Calculated properties

According to ωB97M-V/SMD//B3LYP-D4 with 12 explicit outer waters, aqueous-phase [VOF(OH)(H₂O)₃] (octahedral, S = 1/2) (remark: a structure keeps a stray imaginary mode) has a total intrinsic atomic orbital (IAO) charge on the outer waters of 0.22 e.

According to ωB97M-V/SMD//B3LYP-D4 with 12 explicit outer waters, aqueous-phase [CrO₃(C₂H₅NO₂)] (tetrahedral, singlet, ligand bound by 1 carboxyl O, protonated at amine N; ligand, in any protonation state: glycinate) has a total intrinsic atomic orbital (IAO) charge on the outer waters of 0.03 e.

According to ωB97M-V/SMD//B3LYP-D4 with 12 explicit outer waters, [Ce(C₄H₄O₆)(OH)(H₂O)₄]+ (solvent: water) (dodecahedral, singlet, ligand bound by 1 alcohol OH and 2 carboxyl O, protonated at alcohol O and coordinated alcohol O; ligand, in any protonation state: L-tartrate) has a total intrinsic atomic orbital (IAO) charge on the outer waters of 0.50 e.

At the ωB97M-V/SMD//B3LYP-D4 with 12 explicit outer waters level, aqueous-phase [Ru(C₆H₅O₇)(OH)(H₂O)₂] (octahedral, triplet, ligand bound by 1 alcohol O and 2 carboxyl O, protonated at carboxyl O; ligand, in any protonation state: citrate) shows a total intrinsic atomic orbital (IAO) charge on the outer waters of 0.19 e.